{"formula": "Cu2 Hg1 Mg15 Rh3", "sg": "#12", "xc": "HSE06", "D(E) averaged from about 0.4 eV below to about 0.4 eV above E_F [states/eV per atom]": 0.359, "ΔH_mix relative to Mg₅RhCu (P4/mmm) and Mg₅RhHg (P4/mmm) [meV per atom]": 3.378}
{"formula": "Ag6 Au5 Ga1", "case": "(001)-oriented film, thickness ≈ 12 Å, indexed as {110} in the underlying tetragonal cell, Li substituted for the outermost Ag", "xc": "HSEsol", "computed band gap [eV]": 0.00}